r2SCAN+rVV10//rev-vdW-DF2 gives the reaction Si2H6* → SiH3SiH2* + H* on Si-terminated C54-TiSi2(111) precovered with 3.9 (Cp) per nm² (1.82 nm² surface supercell) (remark: the same calculation in rev-vdW-DF2 missed its lab check on clean surfaces' barriers; the layer has a lower arrangement that the search missed; the saddle has no imaginary mode on a rigid slab; getting through the layer probably has a higher barrier) an activation barrier from the adsorbed reactant of 0.75 eV and an energy of the transition state relative to the gas-phase reactant of 0.39 eV.
r2SCAN+rVV10//rev-vdW-DF2 gives the reaction Al(N(CH3)2)3* → Al(N(CH3)2)2* + N(CH3)2* on Al/Ni-terminated NiAl(110) precovered with 6.1 Cl per nm² (1.64 nm² cell) (remark: the same calculation in rev-vdW-DF2 missed its lab check on clean surfaces' barriers; the layer rearranges into a higher form than its reference, and a lower one may exist; the search may have missed a lower arrangement of the layer) an activation barrier from the adsorbed reactant of 1.01 eV, an energy of the transition state relative to the gas-phase reactant of -1.56 eV and an energy of the transition state less that on the clean surface, both relative to the gas of 0.45 eV.